| Compound | Method | Remark | Activation barrier from the adsorbed reactant [eV] |
|---|---|---|---|
| decomposition of surface-bound CH<sub>3</sub> to surface-bound CH<sub>2</sub> and hydrogen adatom on Ru(10-15) | r²SCAN+rVV10//rev-vdW-DF2 | the same calculation in rev-vdW-DF2 missed its lab check | 0.57 |